First-principles data

D023-ZrGa3
functional: DFT-r2SCAN
bulk resistivity at room temperature: 13 μΩ·cm

YAgSeS in P21
functional: DFT-r2SCAN
max. EO coefficient r_ij: 1.31 pm/V
maximum electro-optic figure of merit n³r: 26.9 pm/V
highest n³r normalized by the relative permittivity in the field direction: 1.56 pm/V

Ba2ZnWO6 in Fm-3m
functional: DFT-r2SCAN
single-axis rms displacement u_rms (Ba, 298 K): 0.078 Å
single-axis rms displacement u_rms (Zn, 298 K): 0.082 Å
single-axis rms displacement u_rms (W, 298 K): 0.057 Å
single-axis rms displacement u_rms (O, 298 K): 0.085 Å

S4I2O15 in P1, free carriers (electrons)
functional: r²SCAN+SOC
thermopower at 900 K for a doping level of 1e+18 cm⁻³: -738 μV K⁻¹
thermopower at 900 K for a doping level of 1e+19 cm⁻³: -540 μV K⁻¹
thermopower at 900 K for a doping level of 1e+20 cm⁻³: -340 μV K⁻¹
thermopower at 900 K for a doping level of 1e+21 cm⁻³: -132 μV K⁻¹